First-principles data

When a short-circuited Ir(111)/Hf0.5Zr0.5O2(111)/Ir(111) capacitor with the film in the ferroelectric Pca2_1 phase (6 cation planes thick, ordered alloy, fcc Ir strained to fit the film, abrupt single-domain model, polarization counted from cubic fluorite, with 1/2 O removed and 1/2 N added for each outermost cation at its top interface, polarized toward the top interface) is calculated with PBEsol with a finer k-mesh on r²SCAN+rVV10 geometries (remark: not checked against measurements; includes any change in the interface's reconstruction), the energy change from the stoichiometric interface (relative to O2 and N2 at 0 K, uncorrected) is 2.45 eV per O replaced.

We ran HSE06 ΔSCF on r²SCAN geometries on the B_Si-Cl_C complex in 4H-carborundum (space group P6_3mc) (4H polytype, charge 0, on the C site with 4 Si at 1.88 to 1.90 Å and the Si site with 4 C at 1.88 to 1.89 Å, atom: Cl with 3 Si at 2.19 to 2.62 Å and 1 B at 2.37 Å, part of the defect) (remark: such values missed their lab check, which had only other elements) and found that its Cl 2p core-level binding energy shift relative to substitutional Cl on the C site in charge state +3 is -2.10 eV.

We ran r²SCAN on the 14 non-hydroxyl O atoms (those within 4 Å of the defect) at interstitial H (charge -1; as a hydroxyl; nearest metals Ga at 2.3 Å, Ga at 2.6 Å, Ga at 2.7 Å, Zn at 3.0 Å and Ga at 3.2 Å) in a-Ga-Zn-O (cation ratio Ga:Zn = 5:1) (remark: not checked against measurements; a learned potential made the glass; metals trap two of the electrons; includes a lasting rearrangement of the glass; without the cell's charged background, about 0.2 eV higher per unit of positive charge) and found that its mean initial-state ΔEB(O 1s) relative to the same atoms with no defect is -0.10 eV.

We ran r²SCAN+rVV10 on a neutral S atom on Ge's site in clean strained Ge(001)-(2×1), ε∥ = −3.0% (1.20 nm² surface cell) and found that its average S–host bond length in the topmost atomic layer is 2.41 Å, its average S–host bond length for S in the second atomic layer is 2.45 Å, its average S–host bond length, third atomic layer, beneath a dimer row is 2.46 Å, its mean S–host bond length in the fourth atomic layer (between the dimer rows) is 2.39 Å, its mean distance from sulfur in the sixth atomic layer to its bonded host neighbours is 2.49 Å and its mean S–host bond length in the ninth atomic layer is 2.50 Å.

When HCHO(ads) → CH2(ads) + O(ads) on Rh(111) at a PF3 precoverage of 3.0 nm⁻² (surface cell area 1.01 nm²) is calculated with rev-vdW-DF2 (remark: this method missed its lab check on clean surfaces' barriers), the energy barrier for the surface reaction from the adsorbed initial state is 1.08 eV, the activation energy of the reverse reaction from the separately adsorbed products is 1.32 eV and the transition-state destabilization relative to the clean surface, both energies referenced to the gas (positive = less stable) is -0.04 eV.

We ran r²SCAN+rVV10 on the reaction C3H8(g) → CH(CH3)2* + H* (dissociative adsorption; CH(CH3)2 goes to the In atom and H to the N atom) at two top atoms that face each other across a trough (bare In and bare N) on clean (10-10) face of InN (1.61 nm² surface cell) (remark: not checked against measurements) and found that its E_ads before reaction (negative = bound) is -0.50 eV and its energy of reaction, from isolated reactants to product is -1.23 eV.

When polar orthorhombic (Pca21) Hf0.5Zr0.5O2 with Y on 6.25% of the cation sites and P on 6.25% of the cation sites (stress-free, one quasi-random Hf14Zr14Y2P2O64 cell) is calculated with r²SCAN (remark: not checked against measurements), the Hill-averaged bulk modulus is 176 GPa and the polycrystalline shear modulus in the Hill approximation is 83 GPa.

We ran LAK on r²SCAN geometries on crystalline InGaZnO4 (R3m) at a substitutional B doping level of 3.1×10²¹/cm³ (Zn-site fraction 25%) (ordered uncharged dopants of point symmetry m, crystal with separate gallium and zinc layers, r2SCAN-optimized lattice of the undoped material, spin-orbit effects ignored) (remark: not checked against measurements; the host is distorted throughout the cell; another form is close in energy, and other methods may prefer it) and found that its free-electron count per dopant is 1.

We ran RPBE + harmonic transition-state theory on He migration by the interstitial mechanism in Co (space group P63/mmc) (ferromagnetic, in the fastest direction, along [001]) (remark: not checked against measurements; rough, as the barrier is comparable to kT; most of the impurity would be trapped at vacancies, so a measured diffusivity would be lower) and found that its log10 of the diffusion coefficient in m²/s at 100 °C is -7.4, its log10 of the diffusion coefficient in m²/s at 400 °C is -7.3, its log10 of the diffusion coefficient in m²/s at 800 °C is -7.2, its effective activation energy of diffusivity, −kB d(ln D)/d(1/T), at 400 °C is 0.02 eV and its log₁₀[D₀/(m² s⁻¹)] at 400 °C is -7.1.

When a C dangling bond (backed by three Si, a C adatom over a second-layer C) with added Cl near the interface of SiO2 on the polar faces of 4H-SiC (0.4 Å into the amorphous SiO2 from interface 1, the Si face, (0001), of 4H-SiC against SiO2) is calculated with r²SCAN (remark: one site in one model; the site was built around H, so may be tight; a lower structure may be missing; a nearby site is lower; a lower state of another sort isn't counted; not checked against measurements), the binding energy of Cl relative to a free Cl atom (positive if bound), charge state +1 before and after binding is 0.72 eV.

When the band of the Si-Si stretch of SiH bonded to two Cl and Si (mixed with the symmetric Si-Cl stretch of Cl bonded to Si; motion of the slab's own bonds; one mode per cell) at the reacting site after the step SiH2Cl2(g) → SiHCl2* + H* (at two neighbouring top atoms (bare Si and bare Si)) on Si(111) with adsorbed H covering the rest of the surface (cell area 1.2 nm²) is calculated with r²SCAN+rVV10 (remark: the product may have lower forms; less sure, as it couples to atoms that were held), the harmonic frequency ω is 432 cm⁻¹ and the ω_harm (D in place of H) is 426 cm⁻¹.

We ran rev-vdW-DF2 on Zn adatom on Ru(0001) precovered with 15.7 Zn atoms per nm² (surface cell area 1.59 nm²) and found that its shortest bond from adsorbate Zn to surface Zn is 2.58 Å.

When Ge on Ga's site with added H near the interface of Al2O3 on GaN(0001) (3.5 Å into the GaN from interface 1, the Ga face, (0001), of GaN against Al2O3) is calculated with HISS (remark: one site in one model; the passivant doesn't stay bonded at the defect; its depth differs with its charge; not checked against measurements), the binding energy (BE) relative to gas-phase atomic H (EF − E_VBM = 0 in GaN, positive means bound) is 4.51 eV and the BE w.r.t. free H atom (positive = bound, midgap EF in GaN) is 2.48 eV.

When an O atom (bonded to 3 Ga; 3.86 Å from the defect) at an O vacancy (charge 0; the missing O was bonded to 2 In and 2 Ga; nearest metals In at 2.0 Å, Ga at 2.0 Å, Ga at 2.4 Å, In at 2.9 Å and In at 3.4 Å) in a-In-Ga-O (cation ratio In:Ga = 1:1) is calculated with r²SCAN (remark: not checked against measurements; a learned potential made the glass; with the core hole its sign may differ), the initial-state contribution to the O 1s binding energy shift from the average over O atoms in the defect-free film is 0.23 eV and the initial-state O 1s core-level binding energy shift relative to the same atom in the defect-free structure is 0.19 eV.

We ran HSE on O on N's site next to a vacancy of N in beta-Si3N4 (space group P63/m) (on the N site with 3 Si neighbours at a mean 1.73 Å and the N site with 3 Si neighbours at a mean 1.74 Å, net spin 0 μB at charge +2 and 1 μB at charge +1, in a metastable form at charge +2) (remark: one charge is never the lowest (negative U); the pair isn't bound at some charges; such energies were too low in their lab check) and found that its vertical transition energy for radiative electron capture, initial charge state +2 is 2.22 eV, its E_abs for electron photoemission to the conduction band from q = +1 (vertical) is 5.42 eV, its classical (Franck-Condon) emission energy for radiative hole capture at charge +1 is 0.35 eV and its vertical absorption energy for exciting a valence band electron to the defect at charge +2 is 3.54 eV.

When a single Na adatom on Mo(110) is calculated with transition-state theory on r²SCAN+rVV10 (remark: this method missed its lab check on barriers; only a scale, as the barrier is under 3 kT), the k_hop per path along the easiest direction (T = 25 °C) is 3.1e+11 s⁻¹, the k_hop per path along the easiest direction (T = 100 °C) is 4.1e+11 s⁻¹, the k_hop per path along the easiest direction (T = 250 °C) is 5.5e+11 s⁻¹ and the k_hop per path along the easiest direction (T = 400 °C) is 6.5e+11 s⁻¹.

When gaseous PI3 (name: phosphorus triiodide) is calculated with binary-encounter-Bethe (BEB) theory on G0W0 levels//ωB97X-D3(BJ) (remark: this method missed its lab check), the maximum total electron-impact ionization cross section is 20.7 Å².

When the C_O-C_O complex in sapphire (aluminium oxide) (charge -1, spin 1/2, about C1 symmetry, nucleus: O with 4 Al at 1.87 to 1.93 Å, 2.81 Å from the atom with the most spin) is calculated with HSE, the Fermi contact hyperfine coupling a_iso of ¹⁷O is -11.2 MHz, the A_dip(¹⁷O) (A∥ = A_iso + 2A_dip) is -2.55 MHz, the ¹⁷O quadrupolar coupling constant CQ is 2.22 MHz, the EFG asymmetry (Vxx − Vyy)/Vzz is 0.89, the Voronoi spin population of the atom is 0.016 electrons and the l = 0 projected spin population in the atom's PAW sphere is 0.001 electrons.

We ran HSE on Ga_As near the Al2O3/cation-terminated In0.5Ga0.5As(001) interface (4.7 Å into the In0.5Ga0.5As from interface 2, the lower cation-terminated (001) face of In0.5Ga0.5As against Al2O3, at a site bonded to 2 Ga + 2 In, Fermi level at the VBM of In0.5Ga0.5As, against α-Ga and grey As) (remark: one site in one model; a hybrid's energy for a metal is a doubtful reference; not checked against measurements) and found that its formation energy of the +1 charge state is 2.23 eV, its formation energy of the -1 charge state is 2.60 eV and its formation energy of the -2 charge state is 3.33 eV.

We ran r²SCAN on zinc blende BeO doped with 8.33% Zn on the cation sites (fully relaxed Be44Zn4O48 supercell, one special quasi-random structure) (remark: not checked against measurements) and found that its lattice parameter a is 3.862 Å.

We ran HSE06 on r²SCAN geometries on a Ga atom (bonded to 4 O; 2.46 Å from the defect) at interstitial H (charge +1; as a hydroxyl; nearest metals Ga at 2.5 Å, In at 2.7 Å, In at 2.9 Å, Zn at 3.1 Å and Ga at 3.1 Å) in a-InGaZnO (In:Ga:Zn = 2:3:1) (remark: such values missed their lab check; a learned potential made the glass) and found that its ⁷¹Ga NMR quadrupolar coupling parameter C_Q is -26.2 MHz.

When a Zn atom (bonded to 4 O at 1.89 to 2.20 Å) in amorphous Ga-Zn oxide (Ga:Zn = 1:5) (defect-free, quenched sample 3) is calculated with r²SCAN with semicore states (remark: such values missed their lab check; a learned potential made the glass; the sign means little, as η is near 1), the nuclear quadrupole coupling constant C_Q of ⁶⁷Zn is 28.4 MHz.

We ran HSE06 ΔSCF on r²SCAN+rVV10 geometries on a C atom (in C7H11HfN; bonded to H, 2 C and Hf; one of 5 alike) of the adsorbed product of the step O-H* + O-Hf(C5H5)(NMe2)2* → (O)2Hf(C5H5)(NMe2)* + HNMe2 (earlier: HfCp(NMe2)3 binds at O-H and loses NMe2 as HNMe2) on amorphous HfO2 with 6.7 OH per nm² (coverage 0.84 per nm²) (remark: its lab check passed, but had no case like this; one small patch, and a learned potential made the glass; the product may have lower forms) and found that its EB(C 1s) (adsorbate-free surface E_vac = 0, calibrated to one experimental line) is 289.29 eV.

We ran ωB97M-V/SMD//B3LYP-D4 on the transition state of the second step of aqueous silicon–nitrogen bond cleavage by HF2⁻ in the silicon nitride model compound Si(OH)3–NH2 (4 further explicit waters, etchant at 1 mol/L, associative path; at this point: Si-N breaks) and found that its Wiberg bond index of the Si–N bond to the leaving group is 0.23, its IAO net charge q(Si) of the central atom is 1.93 e and its net atomic charge of the leaving N from IAO population analysis is -0.80 e.

We ran PW6B95-D3(BJ)//ωB97X-D3(BJ) on Ta(CH3)3ClF + HF → Ta(CH3)3F2 + HCl (gas-phase protonolysis) (remark: the same calculation in ωB97M-V missed its lab check on transition metals' reaction enthalpies) and found that its ΔHr(T = 298 K) is -32.3 kJ/mol.

When hexagonal V2AlC (vanadium aluminium carbide) (space group P6_3/mmc) (Mn+1AXn (MAX) phase, pulled along [10-10], remaining stress components fully relaxed) is calculated with GGA-PBEsol (remark: the same calculation in r2SCAN missed its lab check), the ideal tensile strength (ITS, first local maximum in true stress) is 32.2 GPa.

We ran DFT-LDA on perovskite SrZrO3 with 1 W for Zr and 1 Sr vacancy in 8 formula units (lowest arrangement found, stress-free, space group P1, pseudocubic axes a ≤ b ≤ c, single domain at 0 K and fixed strain) (remark: the same calculation in r2SCAN+rVV10 missed its lab check; the cell is polar, so this may be a frozen ferroelectric's response) and found that its min. principal dielectric constant (static) is 30.4, its intermediate principal value of the static permittivity tensor is 39.0 and its maximum static dielectric eigenvalue ε_max is 44.0.

We ran r²SCAN+rVV10 on rescaled r²SCAN geometries on C migration by the interstitial mechanism in WSi2 (space group I4/mmm) (remark: not checked against measurements) and found that its migration barrier for 3D diffusion without ZPE correction is 0.93 eV and its activation energy for three-dimensional migration including r2SCAN zero-point energy is 0.86 eV.

We ran HSE on F on O's site next to F on O's site in Si2N2O (space group Cmc21) (charge -1, spin 1/2, about Cs symmetry, nucleus: O with 2 Si at 1.63 to 1.64 Å, 3.86 Å from the atom with the most spin, mean of 2 alike) (remark: this charge is never the stable one) and found that its Fermi contact hyperfine coupling a_iso of ¹⁷O is -4.54 MHz, its A_dip(¹⁷O) (A∥ = A_iso + 2A_dip) is -0.26 MHz, its ¹⁷O quadrupolar coupling constant CQ is -5.59 MHz, its EFG asymmetry (Vxx − Vyy)/Vzz is 0.07, its Voronoi spin population of the atom is 0.002 electrons and its PAW-sphere p spin population of the atom is 0.001 electrons.

We ran LC-ωPBE-D3(BJ)/SMD//B3LYP-D4 on Si-N bond breaking by OH⁻(aq) in SiCN modeled as a SiF3-NHCH3 cluster (with 3 extra explicit water molecules and 1 M etchant, via an associative route) (remark: this method missed its lab check) and found that its relative Gibbs energy of the pre-reactive complex (25 °C, separated reactants as zero) is 41.1 kJ/mol, its G_rel of the 1st TS (forming Si–O bond, 25 °C, zero at separated reactants) is 45.7 kJ/mol, its G(first intermediate, adduct) − G(separated reactants) at 25 °C is 16.0 kJ/mol, its free energy of intermediate 2 (an adduct) with respect to the isolated reactants at 25 °C is -63.1 kJ/mol, its Gibbs free energy change at 25 °C from the separated reactants to the third transition state (3 H transfers) is -28.8 kJ/mol and its G(INT3, adduct) − G(separated reactants) at 25 °C is -73.5 kJ/mol.

When the reaction Al(CH3)2Cl* → Al(CH3)Cl* + CH3* on Al/Sc-terminated Al3Sc(111) precovered with 5.2 I per nm² (1.16 nm² cell) is calculated with r²SCAN+rVV10//rev-vdW-DF2 (remark: the same calculation in rev-vdW-DF2 missed its lab check on clean surfaces' barriers; the layer rearranges into a higher form than its reference, and a lower one may exist; any barrier to entering the layer is left out), the transition-state energy relative to the gas-phase reactant is -0.12 eV.

When Au on In's site in zinc-blende InP (space group F-43m) (charge +1, spin 3/2, about Td symmetry, nucleus: In with 4 P at 2.55 to 2.59 Å, 4.14 Å from the atom with the most spin, mean of 12 alike) is calculated with DD-PBE0 on HSE06 geometries (remark: the ground state is unsure; the isotropic part lacks core polarization), the indium-115 isotropic HFC constant is -13.5 MHz and the anisotropic ¹¹⁵In hyperfine interaction constant b (A∥ = a + 2b) is 2.95 MHz.